compound; system; functional; remark; result
hydroxylated monoclinic ZrO2(-111), with 4.5 bridging OH per nm², carrying the product of O-H* + RuCp2 → O-Ru(C5H5)* + CpH; reaction Ru(C5H5)* + H2 → RuH* + CpH, 1.33 nm² cell; ωB97M-V//r²SCAN+rVV10; "not checked against measurements; the precursor's own reaction is doubtful"; "reaction energy (from the separated reactants to the adsorbed products) 0.52 eV; reaction energy (from the separated reactants to the separated products) 3.57 eV; desorption energy of the gaseous product 3.06 eV"
CH3CH(CH3)NH2(ads) → CH3CH(CH3)NH(ads) + H(ads) on Al-terminated θ-phase CuAl2(001); -; rev-vdW-DF2; not checked against measurements; reaction energy (each species adsorbed separately) -0.38 eV